Cu2SiS2Se in Imm2, (010) surface, 22.0 Å film by vdW-DF-cx (remark: doubtful: it includes the strain energy of another functional's geometry) -> surface energy γ 0.56 J/m2
(001) Pd3Ag8 surface in C2/m, no. 12, 9.8 Å slab by LDA (remark: doubtful: it includes the strain energy of another functional's geometry) -> surface energy γ 1.71 J/m2